Within DFT-PBEsol, the orthorhombic Ti5In (010) surface in Amm2, orthorhombic (5.9 Å thick film) (remark: doubtful: the cells may differ in a second way, such as a distortion that only some of them made, so their differences needn't come from the stated change) is found to have a specific surface energy of 1.65 J m⁻².
Within PET-OMAD-S (machine-learned potential), the (010) surface of Sr5N2S2 in C2/m (9.7 Å film) is found to have a specific surface energy of 0.62 J m⁻².
Within DFT-PBEsol, the tetragonal Ta4Pt5Zn (101) surface in P4/mmm, tetragonal (11.1 Å thick film) is found to have a specific surface energy of 2.77 J m⁻².
Within WC, the tetragonal Hf2ZrNi (110) surface in P4/mmm, tetragonal (6.7 Å thick film) (remark: doubtful: it includes the strain energy of another functional's geometry) is found to have a specific surface energy of 2.00 J m⁻².
Within AM05, the orthorhombic AgCu5 (110) surface in Amm2, orthorhombic (5.5 Å thick film) (remark: doubtful: it includes the strain energy of another functional's geometry) is found to have a specific surface energy of 1.94 J m⁻².
Within DFT (r2SCAN), the orthorhombic europium(II) chloride (010) surface in Pnma, orthorhombic (8.8 Å thick film) is found to have a specific surface energy of 0.27 J m⁻².
Within r²SCAN+SOC, the orthorhombic HfZr2N (010) surface in Immm, orthorhombic (4.4 Å thick film) is found to have a specific surface energy of 1.74 J m⁻².
the tetragonal Hf2Au3 (110) surface in I4/mmm, tetragonal (7.3 Å thick film) was studied in DFT-PBEsol, where its specific surface energy equals 1.52 J m⁻².